First-principles data

rev-vdW-DF2 predicts that a neutral selenium antisite on the molybdenum site (Se_Mo) (site 4 of 4) in ordered MoS0.25Se1.75 (space group P3m1) (36-atom supercell) (remark: doubtful) has a total spin magnetic moment of the cell of 0.364 Bohr magnetons and a maximum site-projected spin moment of 0.124 Bohr magnetons.
PBE+D3(BJ) predicts that a neutral native aluminum interstitial (Al_i) in Ga5AlN6 (space group P31m) (36-atom supercell) has a total spin magnetic moment of the cell of 0.926 Bohr magnetons and a maximum site-projected spin moment of 0.136 Bohr magnetons.
GGA-PBE predicts that arsenic replacing selenium (As_Se) in a sheet of GaSe (12.5% As doping) has a total spin magnetic moment of the cell of 0.999 Bohr magnetons and a maximum site-projected spin moment of 0.145 Bohr magnetons.
GGA-PBE predicts that a neutral O vacancy (site 5 of 6) in Ba2SrTi3O9 (space group P4mm) (30-atom cell) (remark: doubtful: the moment doesn't fit the electron count, so bands are partly filled on this k-mesh) has a total spin magnetic moment of the cell of 1.712 Bohr magnetons and a maximum site-projected spin moment of 0.270 Bohr magnetons.
PBEsol+D3 predicts that the neutral phosphorus vacancy (V_P) (site 1 of 3) in Ga6P5As (space group Pmm2) (24-atom supercell) (remark: doubtful) has a total spin magnetic moment of the cell of 0.387 Bohr magnetons and a maximum site-projected spin moment of 0.085 Bohr magnetons.
r²SCAN gives Sb substituting for S (next to 1 Mg and 3 Zn) in Mg2Zn2S3Se (space group P3m1) (under +1.6% of biaxial strain in the (0001) plane (on the ordered crystal's own axes), 16.7% Sb) (remark: doubtful) a total spin magnetic moment of the cell of 0.306 Bohr magnetons and a maximum site-projected spin moment of 0.127 Bohr magnetons.
LDA predicts that nitrogen replacing carbon (N_C) (site 2 of 2) in 4H-SiC (1-in-16 replacement) (remark: doubtful) has a total spin magnetic moment of the cell of 0.125 Bohr magnetons and a maximum site-projected spin moment of 0.007 Bohr magnetons.
LDA predicts that the neutral cadmium vacancy (V_Cd) in ordered Mg0.75Cd0.25S (space group R3m) (-1.5% biaxial strain in the (111) plane, 32-atom supercell) has a total spin magnetic moment of the cell of 2 Bohr magnetons and a maximum site-projected spin moment of 0.255 Bohr magnetons.
LDA gives a neutral Mg vacancy in MgO (space group Fm-3m) (54-atom cell) a total spin magnetic moment of the cell of 1.952 Bohr magnetons and a maximum site-projected spin moment of 0.159 Bohr magnetons.
r2SCAN+D4 predicts that the neutral indium vacancy (V_In) in beta-InSe (32-atom supercell) (remark: doubtful: the moment doesn't fit the electron count, so bands are partly filled on this k-mesh) has a total spin magnetic moment of the cell of 0.557 Bohr magnetons and a maximum site-projected spin moment of 0.043 Bohr magnetons.
GGA-PBEsol predicts that the neutral boron vacancy (V_B) in wurtzite BP (48-atom supercell) (remark: doubtful: the moment doesn't fit the electron count, so bands are partly filled on this k-mesh) has a total spin magnetic moment of the cell of 0.703 Bohr magnetons and a maximum site-projected spin moment of 0.078 Bohr magnetons.
HSE03 gives a neutral hydrogen interstitial (H_i) in 1T-HfS2 (+3% biaxial strain in the (0001) plane, 27-atom supercell) (remark: doubtful) a total spin magnetic moment of the cell of 1 Bohr magnetons.
r²SCAN gives boron replacing carbon (B_C) in Na2PdC2 (space group P-3m1) (1-in-12 replacement) (remark: doubtful) a total spin magnetic moment of the cell of 1 Bohr magnetons and a maximum site-projected spin moment of 0.270 Bohr magnetons.
GGA-PBEsol gives cobalt replacing lithium (Co_Li) in LiGeTaO5 (space group C2/c) (1-in-4 replacement) a total spin magnetic moment of the cell of 2 Bohr magnetons and a maximum site-projected spin moment of 1.981 Bohr magnetons.
GGA-PBE predicts that the neutral copper vacancy (V_Cu) in Cu2ScGaO4 (space group P-3m1) (32-atom supercell) (remark: doubtful) has a total spin magnetic moment of the cell of 1.002 Bohr magnetons.
LDA predicts that antimony replacing cadmium (Sb_Cd) in ordered Cd0.5Zn0.5S (space group Cmc2_1) (ε_biaxial = -2%, strain plane (10-10) in the ordered-cell basis, Sb doping level 12.5%) (remark: doubtful) has a total spin magnetic moment of the cell of 0.365 Bohr magnetons and a maximum site-projected spin moment of 0.183 Bohr magnetons.
GGA-PBE predicts that In substituting for Ge in HfGeO4 (space group I41/a) (1 in 4) has a total spin magnetic moment of the cell of 1 Bohr magnetons and a maximum site-projected spin moment of 0.094 Bohr magnetons.
WC gives arsenic replacing tellurium (As_Te) (site 5 of 6) in ordered Mg0.5Zn0.5Te (space group P3m1) (16.7% As doping) (remark: doubtful) a total spin magnetic moment of the cell of 0.137 Bohr magnetons and a maximum site-projected spin moment of 0.044 Bohr magnetons.
PBE+rVV10L gives bismuth replacing selenium (Bi_Se) (site 3 of 4) in ordered In0.25Ga0.75Se (space group P3m1) (1-in-16 replacement) (remark: doubtful: the moment doesn't fit the electron count, so bands are partly filled on this k-mesh) a total spin magnetic moment of the cell of 0.780 Bohr magnetons and a maximum site-projected spin moment of 0.141 Bohr magnetons.
rev-vdW-DF2 gives aluminum replacing silicon (Al_Si) in MgSiO3 (space group C2/m) (16.7% Al doping) a total spin magnetic moment of the cell of 1 Bohr magnetons and a maximum site-projected spin moment of 0.347 Bohr magnetons.
LAK predicts that oxygen replacing nitrogen (O_N) in willemite-II Si3N4 (6.25% O doping) (remark: doubtful) has a total spin magnetic moment of the cell of 0.359 Bohr magnetons and a maximum site-projected spin moment of 0.026 Bohr magnetons.
GGA-PBE gives iodine replacing selenium (I_Se) (next to 3 Bi) in a sheet of Bi3SbSe3Te3 (1-in-6 replacement) (remark: doubtful) a total spin magnetic moment of the cell of 0.280 Bohr magnetons and a maximum site-projected spin moment of 0.019 Bohr magnetons.
GGA-PBE predicts that tungsten replacing niobium (W_Nb) in TiNbCo4 (space group F-43m) (1-in-4 replacement) (remark: doubtful) has a total spin magnetic moment of the cell of 6.07 Bohr magnetons.
GGA-PBE predicts that the neutral cesium vacancy (V_Cs) in Cs2PtC2 (space group P-3m1) (30-atom supercell) has a total spin magnetic moment of the cell of 1 Bohr magnetons and a maximum site-projected spin moment of 0.103 Bohr magnetons.
PBE+D3 predicts that the neutral sulfur vacancy (V_S) in anhydrite II (CaSO4) (36-atom supercell) has a total spin magnetic moment of the cell of 6 Bohr magnetons and a maximum site-projected spin moment of 1.339 Bohr magnetons.
HSEsol gives tellurium replacing phosphorus (Te_P) (site 1 of 2) in Al3AsP2 (space group P3m1) (1-in-18 replacement) (remark: doubtful) a total spin magnetic moment of the cell of 1 Bohr magnetons.
GGA-PBEsol predicts that the neutral zinc vacancy (V_Zn) (site 2 of 3) in Zn3InAlO6 (space group R3m) (33-atom supercell) has a total spin magnetic moment of the cell of 1.988 Bohr magnetons and a maximum site-projected spin moment of 0.361 Bohr magnetons.
GGA-PBE predicts that silicon replacing nitrogen (Si_N) (site 4 of 4) in ordered Hf1.5Zr1.5N2O3 (space group Cm) (1-in-8 replacement) (remark: doubtful: the moment doesn't fit the electron count, so bands are partly filled on this k-mesh) has a total spin magnetic moment of the cell of 0.520 Bohr magnetons and a maximum site-projected spin moment of 0.033 Bohr magnetons.
r2SCAN+rVV10 gives iron replacing zirconium (Fe_Zr) in cubic BaZrO3 (1-in-8 replacement) a total spin magnetic moment of the cell of 4 Bohr magnetons and a maximum site-projected spin moment of 3.431 Bohr magnetons.
MS2 gives a neutral Y vacancy in YGaAl2N4 (space group P-42m) (32-atom cell) a total spin magnetic moment of the cell of 3 Bohr magnetons and a maximum site-projected spin moment of 0.246 Bohr magnetons.
GGA-PBEsol predicts that sulfur replacing nitrogen (S_N) in Sr2NI (space group R-3m) (1-in-7 replacement) (remark: doubtful) has a total spin magnetic moment of the cell of 0.379 Bohr magnetons and a maximum site-projected spin moment of 0.010 Bohr magnetons.
rev-vdW-DF2 gives a neutral selenium antisite on the molybdenum site (Se_Mo) (next to 6 Te) in MoSeTe (space group P-6m2) (24-atom supercell) (remark: doubtful: the moment doesn't fit the electron count, so bands are partly filled on this k-mesh) a total spin magnetic moment of the cell of 0.668 Bohr magnetons and a maximum site-projected spin moment of 0.344 Bohr magnetons.